DFT results

Fe2PtPd in Pmm2, spins alternating (010) planes by PBEsol → near-Fermi-level density of states (DOS, window half-width ≈ 0.4 eV) 1.358 states/eV per atom, degree of spin polarisation around EF -12.55 %, largest atomic spin magnetic moment 3.032 μ_B, relative energy vs. the run started from ferromagnetic order 180.2 meV per Fe atom
hafnium zirconium titanium nitride HfZr2TiN4 in Pmm2, ordered Pmm2 structure with 62% unlike-atom pairs by PBE → near-Fermi-level density of states (DOS, window half-width ≈ 0.4 eV) 0.305 states/eV per atom
tantalum vanadium carbide Ta5VC6 in P-3m1, -1.5% uniaxial deformation along [11-20] by vdW-DF-cx → near-Fermi-level density of states (DOS, window half-width ≈ 0.4 eV) 0.359 states/eV per atom
CdGeAs2 in Amm2, +2% (001) biaxial strain by r2SCAN → near-Fermi-level density of states (DOS, window half-width ≈ 0.4 eV) 0.277 states/eV per atom
WSi2C3 in P3m1 by PBE → near-Fermi-level density of states (DOS, window half-width ≈ 0.4 eV) 0.268 states/eV per atom
B2NAs in P3m1, at 2 GPa by GFN1-xTB (tight binding) → near-Fermi-level density of states (DOS, window half-width ≈ 0.4 eV) 0.194 states/eV per atom
Hf6CN5 in P-3m1, +1% uniaxial deformation along [1-100] by LDA → near-Fermi-level density of states (DOS, window half-width ≈ 0.4 eV) 0.276 states/eV per atom
RuCoIr2Si8 in P2/m by revPBE → near-Fermi-level density of states (DOS, window half-width ≈ 0.4 eV) 0.407 states/eV per atom
Sn5SSe5Te4 in P3m1 by optB86b-vdW (remark: doubtful: the average over energy may be far from the value at the Fermi level itself, and can even change the other way) → near-Fermi-level density of states (DOS, window half-width ≈ 0.4 eV) 0.393 states/eV per atom
tungsten sulfide WS3 in P6/mmm by RPBE → near-Fermi-level density of states (DOS, window half-width ≈ 0.4 eV) 0.510 states/eV per atom
Cu2CoAl intermetallic in P-3m1, +0.75% uniaxial deformation along [0001] by PBEsol → near-Fermi-level density of states (DOS, window half-width ≈ 0.4 eV) 0.709 states/eV per atom, largest atomic spin magnetic moment 1.754 μ_B
WMo3Se3Te5 in Pm, +1.5% biaxial strain in the (001) plane by r²SCAN+D3(BJ) → near-Fermi-level density of states (DOS, window half-width ≈ 0.4 eV) 0.278 states/eV per atom, energy relative to the unstrained structure 5.705 meV/atom, mean in-plane normal stress in the tension-positive convention 2.481 GPa